DFT results

* trigonal Hg2SeTe [No. 156], on the lattice of Cd2SeTe: SG4 lowest optical phonon at the zone centre (negative if imaginary) 15.40 cm⁻¹
* rhombohedral CsAsSTe [No. 160]: r²SCAN lowest optical phonon at the zone centre (negative if imaginary) -51.63 cm⁻¹, mean electronic relative permittivity 11.13, long-wavelength refractive index (mean over directions) 3.337
* tetragonal dimanganese boride [No. 140], -1% biaxial strain in the (100) plane: r²SCAN lowest optical phonon at the zone centre (negative if imaginary) 245.5 cm⁻¹
* hexagonal GaPd2Y [No. 194], at 9 GPa: CHGNet 0.3.0 (machine-learned potential) lowest optical phonon at the zone centre (negative if imaginary) 53.80 cm⁻¹
* cubic GaCoOsHf [No. 216], on the lattice of HfFeCoGa: PBEsol lowest optical phonon at the zone centre (negative if imaginary) 213.9 cm⁻¹
* ZrScRh10 [C2/m], -2.25% uniaxial strain along [100]: PBEsol lowest optical phonon at the zone centre (negative if imaginary) 91.20 cm⁻¹
* W3NbSi8 [P4/mmm]: PET-OMAD-S (machine-learned potential) lowest optical phonon at the zone centre (negative if imaginary) 82.31 cm⁻¹
* tetragonal PbCaSe2 [No. 123]: PBEsol lowest optical phonon at the zone centre (negative if imaginary) 50.28 cm⁻¹, mean lattice thermal conductivity at 300 K 4.505 W/(m K), lattice thermal conductivity across the c axis at 300 K 4.359 W/(m K), lattice thermal conductivity along the c axis at 300 K 4.797 W/(m K), mean lattice thermal conductivity at 300 K with a single isotope of each element 4.581 W/(m K)
* orthorhombic InCa2PN4 [No. 31]: r²SCAN+D4 lowest optical phonon at the zone centre (negative if imaginary) 78.19 cm⁻¹, mean electronic relative permittivity 5.220, long-wavelength refractive index (mean over directions) 2.285
* rhombohedral HgGeF6 [No. 148]: PBEsol+D3 lowest optical phonon at the zone centre (negative if imaginary) 92.20 cm⁻¹
* orthorhombic Sn2MnTiO8 [No. 71]: PET-OMat-S (machine-learned potential) lowest optical phonon at the zone centre (negative if imaginary) 94.12 cm⁻¹
* cubic Ni7Fe [No. 225]: HSE06 (remark: doubtful: the cell isn't fully relaxed) lowest optical phonon at the zone centre (negative if imaginary) 152.3 cm⁻¹
* SrIn5 [P6/mmm], +2.25% shear strain between [11-20] and [0001]: PBEsol lowest optical phonon at the zone centre (negative if imaginary) 34.50 cm⁻¹
* tetragonal CdMgK2As2 [No. 115]: PBEsol lowest optical phonon at the zone centre (negative if imaginary) 84.93 cm⁻¹
* monoclinic P4O2S2TeSe [No. 8]: r²SCAN+D3(BJ) lowest optical phonon at the zone centre (negative if imaginary) -437.5 cm⁻¹
* trigonal Zr3S2Se4 [No. 164], +1% biaxial strain in the (0001) plane: rVV10+SOC lowest optical phonon at the zone centre (negative if imaginary) 21.30 cm⁻¹